Computed values

* Bi3NbO7 [C2221]: r²SCAN magnetic moment 0.00 μ_B/atom
* Ni7Co12Li2 [No. 10]: r²SCAN (remark: the magnetic order is undecided) magnetic moment 1.22 μ_B/atom
* IrMo [No. 123]: r²SCAN magnetic moment 0.00 μ_B/atom
* AlZnCuK2Te4 [No. 23]: r2SCAN+rVV10 magnetic moment 0.00 μ_B/atom
* Ta2Ba5O10 [No. 40]: r²SCAN magnetic moment 0.00 μ_B/atom
* Co7Ti4Ge4 [No. 227]: r²SCAN magnetic moment 0.33 μ_B/atom
* V2AgO6 [No. 2]: r2SCAN+U+rVV10 magnetic moment 0.00 μ_B/atom
* Ta3Ir12As2 [C222]: r²SCAN magnetic moment 0.00 μ_B/atom
* NbZrSe [No. 129]: r2SCAN+rVV10 magnetic moment 0.00 μ_B/atom
* AlPoI [No. 62]: r2SCAN+rVV10 magnetic moment 0.00 μ_B/atom
* MoNi20Zn2B6 [Imm2]: r²SCAN (remark: the magnetic order is undecided) magnetic moment 0.03 μ_B/atom
* MgBi2O6 [No. 162]: r2SCAN+rVV10 magnetic moment 0.00 μ_B/atom
* IrNaSi [No. 129]: r²SCAN magnetic moment 0.00 μ_B/atom
* Ba6Hf3O14 [No. 15]: r2SCAN+rVV10 magnetic moment 0.00 μ_B/atom
* Sr3VO4(AsO4) [R3]: r²SCAN magnetic moment 0.00 μ_B/atom
* Ta2TiHf4C6O2 [No. 164]: r²SCAN magnetic moment 0.00 μ_B/atom
* La2Bi4Sn6O21 [I-42d]: r²SCAN magnetic moment 0.00 μ_B/atom
* AlOsLu [No. 62]: r²SCAN magnetic moment 0.00 μ_B/atom
* Mo2W2Ta [No. 139]: r²SCAN magnetic moment 0.00 μ_B/atom
* Ba3PON3 [No. 198]: r²SCAN magnetic moment 0.00 μ_B/atom
* Hf3P2N2 [No. 166]: r²SCAN magnetic moment 0.00 μ_B/atom
* SnZnCa2 [No. 225]: r²SCAN magnetic moment 0.00 μ_B/atom
* Cd5MgCs4Te8 [No. 23]: r2SCAN+rVV10 magnetic moment 0.00 μ_B/atom
* Nb2ReRuAu2 [P4mm]: r²SCAN magnetic moment 0.00 μ_B/atom
* Ga4ZnCu11 [No. 25]: r²SCAN magnetic moment 0.00 μ_B/atom
* La16O25 [No. 1]: r²SCAN magnetic moment 0.00 μ_B/atom
* Pt5RhGe2 [No. 97]: r²SCAN magnetic moment 0.00 μ_B/atom
* Mo3Ca2As3 [No. 187]: r²SCAN magnetic moment 0.00 μ_B/atom
* Sr2ZrTiN4 [P4/nmm]: r²SCAN magnetic moment 0.00 μ_B/atom
* Ag24PdS7Br8 [P-1]: r2SCANh magnetic moment 0.00 μ_B/atom
* EuGe26Si26Se [R3m]: r²SCAN (remark: the magnetic order is undecided) magnetic moment 0.00 μ_B/atom
* InScS2 [No. 194]: r²SCAN magnetic moment 0.00 μ_B/atom